| Formula | Symmetry | Case | Method | Remark | Result |
|---|---|---|---|---|---|
| vanadium mononitride | P-6m2 | In diffusion via vacancies, from substitutional In on the N sublattice plus an N vacancy, the most stable pair having In on an V site | optB86b-vdW on r2SCAN geometries | not checked against measurements; a structure wasn't relaxed in its final electronic state; an upper bound; activation energies built on it missed their lab check | migration barrier (within the (001) plane) 3.60 eV; upper bound on the migration barrier (in all three dimensions) 4.07 eV; top of the highest hop in which the guest moves (above the lowest guest-vacancy pair) 2.01 eV |
| vacancy-mediated diffusion of substitutional W paired with a vacancy on the Ni sublattice along the Σ3 (112)[1-10] symmetric tilt boundary of CsCl-type NiAl | - | - | r2SCAN | not checked against measurements; a path might leave an antisite behind; may depend on the cell's width; a lower path may exist | migration barrier (along [11-1]) 3.05 eV; migration barrier in the easiest direction minus the bulk's 0.11 eV; migration barrier in the easiest direction minus the bulk's, plus the segregation energy -0.40 eV |
| diffusion of the pair of substitutional Mg and a vacancy on Ru sites along the Σ3 (112)[1-10] symmetric tilt grain boundary in CsCl-type RuAl | - | - | RPBE | not checked against measurements | migration barrier (along [1-10]) 2.43 eV; migration barrier (along [11-1]) 3.44 eV; migration barrier in the easiest direction minus the bulk's 0.24 eV; migration barrier in the easiest direction minus the bulk's, plus the segregation energy -0.67 eV |
| diffusion of the Cu self-interstitial along the Σ5 (310)[001] symmetric tilt grain boundary in θ-CuAl2 | - | - | r2SCAN | not checked against measurements | migration barrier (along [001]) 1.19 eV; migration barrier (along [1-30]) 1.79 eV; migration barrier in the easiest direction minus the bulk's 0.44 eV; migration barrier in the easiest direction minus the bulk's, plus the segregation energy -0.64 eV |
| osmium | P63/mmc | Nb diffusion via vacancies, replacing osmium, with an osmium-site vacancy as its partner | RPBE on r2SCAN geometries | not checked against measurements | migration barrier (within the (001) plane) 2.96 eV; upper bound on the migration barrier (in all three dimensions) 3.09 eV; top of the highest hop in which the guest moves (above the lowest guest-vacancy pair) 1.91 eV; solute-vacancy binding energy (positive if they attract) 0.16 eV |
| interstitial B diffusion along the (101) twin boundary in C54-type TiSi2 | - | cell setting with a < b < c | PBEsol | not checked against measurements | migration barrier (along [010]) 1.96 eV; migration barrier (along [-101]) 1.77 eV; migration barrier in the easiest direction minus the bulk's 0.02 eV; migration barrier in the easiest direction minus the bulk's, plus the segregation energy 0.22 eV |
| diffusion of the interstitial C along the coincidence interface of Al3Sc(111) with Si-terminated 3C-SiC(111) | - | matched at 4:13 surface cells, rotated by 13.9°, SiC strained by 4.1% and 4.1% | r2SCAN | this method missed its lab check; an idealized interface | migration barrier (along [10-1]) 1.98 eV; migration barrier (along [-12-1]) 1.98 eV; migration barrier in the easiest direction minus the bulk's 0.01 eV; migration barrier in the easiest direction minus the bulk's, plus the segregation energy -0.76 eV |
| tantalum nitride Ta5N6 | P63/mcm | Re interstitial migration | optB86b-vdW on r2SCAN geometries | not checked against measurements; a lower path may be missing; may be a little too low, as the path may rely on the cell's periodic images | migration barrier (within the (001) plane) 3.73 eV; upper bound on the migration barrier (in all three dimensions) 5.37 eV; solution energy at the highest saddle (against bulk Re) 7.90 eV |
| vacancy-mediated diffusion of substitutional Cl paired with a vacancy on the Rh sublattice along the Σ3 (111)[1-10] symmetric tilt boundary of CsCl-type RhAl | - | - | RPBE | not checked against measurements; a path might leave an antisite behind | migration barrier (along [1-10]) 1.65 eV; migration barrier (along [11-2]) 1.65 eV; migration barrier in the easiest direction minus the bulk's -1.74 eV; migration barrier in the easiest direction minus the bulk's, plus the segregation energy -3.05 eV |
| dimolybdenum carbide | Pbcn | Ag interstitial migration, lattice constants a < c < b | optB86b-vdW on r2SCAN geometries | not checked against measurements | migration barrier (along [001]) 0.71 eV; migration barrier (in all three dimensions) 1.99 eV; solution energy at the highest saddle (against bulk Ag) 7.41 eV |
| V2AlC | P63/mmc | Ge migration by the vacancy mechanism, on Al's site, paired with a vacancy of Al | RPBE on r2SCAN geometries | not checked against measurements; activation energies built on it missed their lab check | migration barrier (within the (001) plane) 0.80 eV; top of the highest hop in which the guest moves (above the lowest guest-vacancy pair) 0.55 eV |
| titanium mononitride | Fm-3m | Sb diffusion via vacancies, replacing titanium, with a titanium-site vacancy as its partner | optB86b-vdW on r2SCAN geometries | not checked against measurements; activation energies built on it missed their lab check | migration barrier (in all three dimensions) 3.74 eV; top of the highest hop in which the guest moves (above the lowest guest-vacancy pair) 2.51 eV |
| Ti2AlN | P63/mmc | Sn migration by the vacancy mechanism, on Al's site, paired with a vacancy of Al | RPBE on r2SCAN geometries | not checked against measurements; activation energies built on it missed their lab check | migration barrier (within the (001) plane) 0.69 eV; top of the highest hop in which the guest moves (above the lowest guest-vacancy pair) 0.56 eV |
| iridium dioxide | P42/mnm | Y diffusion via vacancies, replacing iridium, with an iridium-site vacancy as its partner | PBEsol on r2SCAN geometries | not checked against measurements; a structure wasn't relaxed in its final electronic state; activation energies built on it missed their lab check | migration barrier (along [001]) 4.61 eV; upper bound on the migration barrier (in all three dimensions) 4.83 eV; top of the highest hop in which the guest moves (above the lowest guest-vacancy pair) 2.84 eV |
| zirconium diboride | P6/mmm | vanadium interstitial migration | PBEsol on r2SCAN geometries | not checked against measurements | migration barrier (within the (001) plane) 0.94 eV; migration barrier (in all three dimensions) 0.96 eV |
| diffusion of the pair of substitutional Cl and a vacancy on Si sites in bulk tetragonal WSi2 | - | - | PBEsol | the same calculation in r2SCAN missed its lab check | migration barrier 1.37 eV |
| diffusion of the interstitial C in bulk CoSi2 | - | - | RPBE | the same calculation in r2SCAN missed its lab check; the defect's lowest form includes an antisite, and might come apart; some host atoms leave their sites in the lowest form | migration barrier 1.18 eV |
| niobium mononitride | P-6m2 | Ag diffusion via vacancies, replacing nitrogen, with a nitrogen-site vacancy as its partner | optB86b-vdW on r2SCAN geometries | not checked against measurements; an upper bound; activation energies built on it missed their lab check | migration barrier (within the (001) plane) 2.89 eV; upper bound on the migration barrier (in all three dimensions) 4.31 eV; top of the highest hop in which the guest moves (above the lowest guest-vacancy pair) 1.20 eV |
| tantalum hemicarbide | P-3m1 | Os diffusion via vacancies, replacing tantalum, with a tantalum-site vacancy as its partner | RPBE on r2SCAN geometries | not checked against measurements; activation energies built on it missed their lab check | migration barrier (within the (001) plane) 3.08 eV; upper bound on the migration barrier (in all three dimensions) 3.68 eV; top of the highest hop in which the guest moves (above the lowest guest-vacancy pair) 3.04 eV |
| diffusion of the pair of substitutional Sb and a vacancy on Si sites in bulk tetragonal MoSi2 | - | - | r2SCAN | this method missed its lab check | migration barrier 0.97 eV |
| 3C-SiC | F-43m | S migration by the vacancy mechanism, path: the lowest for long-range travel, on Si's site, paired with a vacancy of Si, charge +1 | PBEsol | not checked against measurements | migration barrier 5.85 eV; migration volume (positive if pressure raises the barrier) 7.1 Å³; slope of the migration barrier with tensile biaxial strain in the (001) plane (minimum over orientations) -272 meV/%; slope of the migration barrier with tensile biaxial strain in the (001) plane (maximum over orientations) 117 meV/%; slope of the migration barrier with tensile strain under uniaxial stress along [110] (minimum over orientations) -154 meV/%; slope of the migration barrier with tensile strain under uniaxial stress along [110] (maximum over orientations) 153 meV/% |
| zincblende boron arsenide | - | Ru interstitial migration, path: the lowest for long-range travel, charge 0 | PBEsol | not checked against measurements | migration barrier 2.05 eV; migration volume (positive if pressure raises the barrier) 5.1 Å³; slope of the migration barrier with tensile biaxial strain in the (001) plane (minimum over orientations) -72 meV/%; slope of the migration barrier with tensile biaxial strain in the (001) plane (maximum over orientations) -54 meV/%; slope of the migration barrier with tensile strain under uniaxial stress along [110] (minimum over orientations) -97 meV/%; slope of the migration barrier with tensile strain under uniaxial stress along [110] (maximum over orientations) 26 meV/% |
| WC-type tantalum mononitride | - | He interstitial migration, path: the lowest for long-range travel along one line | r2SCAN | a doubtful electronic state; not checked against measurements | migration barrier 1.10 eV; migration volume (positive if pressure raises the barrier) 0.2 Å³; slope of the migration barrier with tensile biaxial strain in the (001) plane -45 meV/%; slope of the migration barrier with tensile strain under uniaxial stress along [100] -16 meV/% |
| diffusion of the O self-interstitial along the Σ13 (510)[001] symmetric tilt grain boundary in rock-salt MgO | - | charge state -2 | HSE06 | the same calculation in r2SCAN missed its lab check; no finite-size charge correction | migration barrier (along [001]) 0.50 eV |
| purple gold | Fm-3m | vanadium diffusion via vacancies, replacing aluminum, with an aluminum-site vacancy as its partner | PBEsol on r2SCAN geometries | not checked against measurements; activation energies built on it missed their lab check | migration barrier (in all three dimensions) 1.28 eV; top of the highest hop in which the guest moves (above the lowest guest-vacancy pair) 1.28 eV |
| zirconium monocarbide | Fm-3m | Li diffusion via vacancies, replacing zirconium, with a zirconium-site vacancy as its partner | r2SCAN | not checked against measurements; activation energies built on it missed their lab check | migration barrier (in all three dimensions) 4.78 eV; top of the highest hop in which the guest moves (above the lowest guest-vacancy pair) 4.14 eV |
| niobium diboride | P6/mmm | Ni interstitial migration | optB86b-vdW on r2SCAN geometries | not checked against measurements | migration barrier (within the (001) plane) 2.31 eV; migration barrier (in all three dimensions) 2.51 eV; solution energy at the highest saddle (against bulk Ni) 6.85 eV; energy of the true interstitial above the lowest form, where it takes a host atom's site 2.12 eV; migration barrier as a true interstitial, never resting on a host atom's site 0.20 eV |
| hafnium diboride | P6/mmm | Ag diffusion via vacancies, replacing hafnium, with a hafnium-site vacancy as its partner | RPBE on r2SCAN geometries | not checked against measurements; activation energies built on it missed their lab check | migration barrier (within the (001) plane) 4.88 eV; upper bound on the migration barrier (in all three dimensions) 8.55 eV; top of the highest hop in which the guest moves (above the lowest guest-vacancy pair) 0.59 eV |
| V2N | P-31m | Cd migration by the interstitial mechanism | RPBE on r2SCAN geometries | not checked against measurements | migration barrier (within the (001) plane) 1.81 eV; migration barrier (in all three dimensions) 2.61 eV; solution energy at the highest saddle (against bulk Cd) 9.24 eV |
| Ru2Al3 | I4/mmm | Ag migration by the vacancy mechanism, on Al's site, paired with a vacancy of Al | RPBE on r2SCAN geometries | not checked against measurements; an upper bound; activation energies built on it missed their lab check | migration barrier (within the (001) plane) 1.00 eV; upper bound on the migration barrier (in all three dimensions) 2.42 eV; top of the highest hop in which the guest moves (above the lowest guest-vacancy pair) 0.11 eV |
| titanium tantalum nitride TiTaN2 | I41/amd | Ge diffusion via vacancies, ordered alloy, substitutional on the N site, paired with a N vacancy | optB86b-vdW on r2SCAN geometries | not checked against measurements; activation energies built on it missed their lab check | migration barrier (within the (001) plane) 2.80 eV; upper bound on the migration barrier (in all three dimensions) 2.80 eV; top of the highest hop in which the guest moves (above the lowest guest-vacancy pair) 2.89 eV |
| cubic gallium(III) arsenide | - | vacancy-assisted diffusion of substitutional Zn on Ga sites, path: the lowest for long-range travel, charge -4 | r2SCAN | the pair may not be bound | migration barrier 2.02 eV |